First-principles data

With LC-ωPBE-D3(BJ)/SMD//B3LYP-D4, we obtain for HCl attack on a Ge(OH)$_3$-OSiH$_3$ cluster representing oxidized SiGe with Ge–O bond rupture in aqueous medium (extra explicit H2O: 3, etchant: 1 mol/L, preassociated, mechanism: associative) (remark: this method missed its lab check) a G(reactant complex) − G(separated reactants) at 25 °C of 15.7 kJ/mol, a Gibbs energy of activation Δ‡G for TS1 measured from the isolated reactants (formation of the Ge-Cl bond, 25 °C) of 33.4 kJ/mol, a free energy of intermediate 1 (adduct) at 25 °C with respect to the separated reactants of 25.9 kJ/mol, a ΔG(separated reactants → TS2) at 25 °C with 2 H transfers in TS2 of 32.5 kJ/mol, a second-intermediate free energy referenced to the free reactants (adduct, 25 °C) of 33.5 kJ/mol and a ΔG(TS3, Ge–O cleavage) vs. separated reactants at 25 °C of 37.5 kJ/mol.
With ωB97M-V/C-PCM//B3LYP-D4, we obtain for Si-Si bond breaking by HF in the presence of H$_3$O⁺ in water for silicon modeled as a Si(SiH$_3$)$_2$(OH)-SiH$_3$ cluster (extra explicit H2O: 3, etchant: 1 mol/L, preassociated, mechanism: associative) (remark: this method missed its lab check) a G(reactant complex) − G(separated reactants) at 25 °C of 29.1 kJ/mol, a free energy of activation from the separated reactants to the first transition state at 25 °C (Si–F bond formation with 3 hydrogen transfers) of 99.7 kJ/mol, a free energy of the adduct intermediate relative to the isolated reactants at 25 °C of 99.8 kJ/mol and a TS2 free energy relative to the sum of the isolated reactants (Si-Si breaking, transfer of 2 H, T = 25 °C) of 142.6 kJ/mol.
Calculations on the aqueous cleavage of the Si-N bond of Si(NH2)3-N(CH3)SiH3 (a cluster model of SiCN) by HF with H3O⁺ (3 further explicit waters, etchant at 1 mol/L, its parts already together, associative path) with ωB97M-V/C-PCM//B3LYP-D4 (remark: this method missed its lab check) yield a G(reactant complex) − G(separated reactants) at 25 °C of -50.6 kJ/mol, a Gibbs energy of activation Δ‡G for TS1 measured from the isolated reactants (formation of the Si-F bond, 25 °C) of -27.9 kJ/mol, a free energy of intermediate 1 (adduct) at 25 °C with respect to the separated reactants of -113.5 kJ/mol, a relative free energy of TS2 at 25 °C (Si-O bond formation, separated reactants taken as zero) of -84.9 kJ/mol, a second-intermediate free energy referenced to the free reactants (adduct, 25 °C) of -88.8 kJ/mol and a relative free energy of TS3 (2 H transfers, 25 °C, isolated reactants = 0) of -80.5 kJ/mol.
With r2SCAN-D4/SMD//B3LYP-D4, we obtain for Si-H scission by F⁻(aq) (SiGe model cluster: Si(GeH$_3$)$_2$(OH)-H) (3 additional explicit water molecules, 1 M etchant, associative mechanism) (remark: this method missed its lab check) a G(reactant complex) − G(separated reactants) at 25 °C of 13.2 kJ/mol, a Gibbs energy of activation Δ‡G for TS1 measured from the isolated reactants (formation of the Si-F bond, 25 °C) of 36.6 kJ/mol, a free energy of intermediate 1 (adduct) at 25 °C with respect to the separated reactants of 25.6 kJ/mol, a ΔG of the second intermediate vs. separated reactants (bond broken, new group bound to the center, 25 °C) of 74.9 kJ/mol and a relative Gibbs energy of the post-reaction complex (25 °C, separated reactants as zero) of -52.8 kJ/mol.